Computed values

DFT-r2SCAN run on Ca4Au5Si3 in #8, neutral Ca monovacancy (V_Ca) (next to 6 Au, 4 Ca and 6 Si), 36-atom supercell, elemental reference states finished: formation energy E_f = 2.89 eV